Within r2SCAN+SOC, In2Pt2CdAl (space group P-4m2) is found to have an electronic density of states near the Fermi level (within about 0.2 eV) of 0.358 states/eV per atom.
Within HSE06, ScCuSe2 (space group P3m1) is found to have a computed E_g of 1.72 eV.
Within LDA, RhNb (space group P4/mmm) (sheared by +2.4% between the [100] and [001] axes) is found to have an electronic density of states near the Fermi level (within about 0.2 eV) of 0.832 states/eV per atom and a mean magnitude of the group velocity on the Fermi surface of 5.985 10⁵ m/s.
LiScBaSSe2 (space group Cmcm) ((100) in-plane biaxial strain of -1%) was studied in r²SCAN, where its static relative permittivity equals 16.4.
Au2Pt (space group C2/m) was studied in r2SCAN+SOC, where its electronic density of states near the Fermi level (within about 0.2 eV) equals 0.485 states/eV per atom.
CdGeN2 (space group I-42d) was studied in PBEsol (remark: without LO-TO splitting), where its top zone-centre optical mode equals 759 cm-1.
CdAl2GeSbAs3 (space group Cm) was studied in HSE06, where its average electron effective mass equals 0.10 m_e.
Within LDA, Ag2CaGeS4 (space group I222) (ε_[100] = +1.5%, uniaxial) (remark: doubtful: differences from other cells or methods may come from unequal k-meshes, smearings or other settings) is found to have a lowest zone-center optical phonon frequency (negative if imaginary) of 51.85 cm-1.